Calculated properties

compound & space group & method & result \\
\hline
V4C3 & R-3m & r2SCAN & density 5.86 g/cm³; energy above competing phases 58 meV/atom; cohesive energy 6.51 eV/atom; states at Fermi level 0.42 per eV per atom \\
TlMgBrCl2 & P4/mbm & r2SCAN+rVV10 & net magnetic moment 0.00 μB/atom \\
HfMoO4(TeO3) & P3, #143 & r2SCAN+rVV10 & density 4.82 g/cm³; energy above competing phases 56 meV/atom; cohesive energy 5.80 eV/atom \\
PaU2Sb2N3 & P4/nmm, #129 & r2SCAN & computed band gap 0.00 eV \\
GdPt6Pb & Fm-3m, #225 & r2SCAN & net magnetic moment 0.89 μB/atom \\
AgFeCl6 & P-1, #2 & r2SCAN+rVV10 & volume 23.6 Å³/atom \\
Ta2NbO6 & Immm, #71 & r2SCAN & volume 13.2 Å³/atom \\
LiAlO2 (lithium aluminate) & P63mc, #186 & r2SCAN & net magnetic moment 0.00 μB/atom \\